DFT results

Formula & Symmetry & System & Theory & Remark & Result \\
\hline
the (112) twin boundary in β-Ga2O3 & - & - & DFT-r2SCAN & - & shortest Ga-Ga distance 2.92 Å; closest Ga-O distance 1.80 Å; shortest O-O distance 2.45 Å \\
bare W(110) slab & - & HfCl4 adsorbed on a full inhibitor layer of N,N-dimethylaniline (bound by PhNMe2 → C8H10N* + ½ H2; 2.0 per nm²), less one molecule per cell,, 1.48 nm² cell & transition-state theory on rev-vdW-DF2//r2SCAN+rVV10 & not checked against measurements; with estimated vibrations & Arrhenius Ea for molecular desorption at 250 °C 3.10 eV; log10 of the molecular desorption rate constant in s⁻¹ at 150 °C -18.6; log10 of the molecular desorption rate constant in s⁻¹ at 250 °C -11.5; log10 of the molecular desorption rate constant in s⁻¹ at 350 °C -6.7 \\
amorphous SiOCN with 11 at.% H (Si40O40N18C10H14 model) & - & reaction Si-N + HF → Si-F + H-N of one molecule with one Si-N bond, at one 1.73 Å bond picked for a low transition state, with the attacked Si bonded to 2 O, 1 N and 1 C, and the leaving N to 3 Si at angles of 107° and 135° to the bond & rev-vdW-DF2 on r2SCAN+rVV10 geometries & barely checked against measurements; the glass is a bond-switching model; probably about 0.2 eV too low, to judge by coupled cluster on molecules; the highest of 2 saddles; the attacked bond doesn't fully break & TS energy (relative to the isolated molecule and bare glass) 0.10 eV; barrier height from the molecule's lowest-energy configuration adjacent to the bond 0.65 eV \\
Co & P63/mmc, hexagonal & cleavage on the (10-10) plane, cut between atomic planes 1.42 Å apart & r2SCAN+rVV10 on rescaled PBEsol geometries & not checked against measurements & relaxed work of separation W_sep in the 1×1 surface cell (both surfaces combined) 5.42 J/m²; unrelaxed work of separation (both surfaces combined) 5.50 J/m²; critical cleavage stress σc for rigid separation, estimated at the PBEsol peak-stress opening 34.1 GPa \\